{"compound": "Sr2ZnNpO6 (strontium zinc neptunium oxide)", "space_group": "C2/m, monoclinic", "method": "r²SCAN", "ΔEf [eV/atom]": -2.93}
{"compound": "Mg-Zn-Ga compound MgZn2Ga2", "space_group": "I4/mmm, tetragonal", "method": "r²SCAN", "ΔEf [eV/atom]": -0.04}
{"compound": "Sc-Ag-Ga compound Sc3AgGa3", "space_group": "C2/m, monoclinic", "method": "r²SCAN", "ΔEf [eV/atom]": -0.57}
{"compound": "Hf-Ti-Pd compound HfTi2Pd2", "space_group": "I4/mmm, tetragonal", "method": "r²SCAN", "ΔEf [eV/atom]": -0.51}
{"compound": "CeTl2P2S7", "space_group": "P2_1/c, monoclinic", "method": "r²SCAN+rVV10", "ΔEf [eV/atom]": -0.90}
{"compound": "NbMnRuZn", "space_group": "F-43m", "method": "r²SCAN", "ΔEf [eV/atom]": -0.20}
{"compound": "BaPb3", "space_group": "R-3m", "method": "r²SCAN", "ΔEf [eV/atom]": -0.49, "observed": "formation enthalpy = -176 kJ/mol"}
{"compound": "SrMg3Ge2", "space_group": "C2/m", "method": "r²SCAN", "ΔEf [eV/atom]": -0.44}
{"compound": "CdHfB2O6", "space_group": "R-3, rhombohedral", "method": "r²SCAN", "ΔEf [eV/atom]": -2.74}
{"compound": "RbNaMgTe2 (rubidium sodium magnesium telluride)", "space_group": "I-4m2, tetragonal", "method": "r²SCAN+rVV10", "ΔEf [eV/atom]": -1.13}
{"compound": "CsLiAg2Br4", "space_group": "I222", "method": "r²SCAN+rVV10", "ΔEf [eV/atom]": -1.13}
{"compound": "SrMg6Ag4", "space_group": "P-6m2", "method": "r²SCAN", "ΔEf [eV/atom]": -0.17}
{"compound": "Sn3O4 (tin oxide)", "space_group": "Pbam, orthorhombic", "method": "r²SCAN", "ΔEf [eV/atom]": -1.48}
{"compound": "ordered Ba0.5Sr0.5Sn0.5Ge0.5", "space_group": "Amm2, orthorhombic", "method": "r²SCAN", "ΔEf [eV/atom]": -0.75}
{"compound": "ScCr6Ge6 (scandium chromium germanide)", "space_group": "Amm2, orthorhombic", "method": "r²SCAN", "ΔEf [eV/atom]": -0.17}
{"compound": "NaP2Po", "space_group": "P2_1/m, monoclinic", "method": "r²SCAN+rVV10", "ΔEf [eV/atom]": -0.35}
{"compound": "MgTa4Pt5", "space_group": "P4/mmm", "method": "r²SCAN", "ΔEf [eV/atom]": -0.73}
{"compound": "ZrNi2P2", "space_group": "P-3m1", "method": "r²SCAN", "ΔEf [eV/atom]": -1.00}
{"compound": "La2MnNi9", "space_group": "P4/mmm", "method": "r²SCAN", "ΔEf [eV/atom]": -0.01}
{"compound": "Hg2Cr2TiS6 (mercury chromium titanium sulfide)", "space_group": "C2/m, monoclinic", "method": "r²SCAN+rVV10", "ΔEf [eV/atom]": -0.84}
{"compound": "Rb2SrNp2O7 (rubidium strontium neptunium oxide)", "space_group": "I4/mmm, tetragonal", "method": "r²SCAN", "ΔEf [eV/atom]": -2.96}
{"compound": "K3Li2F7 (potassium lithium fluoride)", "space_group": "P2/m, monoclinic", "method": "r²SCAN", "ΔEf [eV/atom]": -2.53}
{"compound": "ScPaVO6 (scandium protactinium vanadium oxide)", "space_group": "C2, monoclinic", "method": "r²SCAN", "ΔEf [eV/atom]": -3.40}
{"compound": "Ti3PdN", "space_group": "Pm-3m", "method": "r²SCAN", "ΔEf [eV/atom]": -1.11}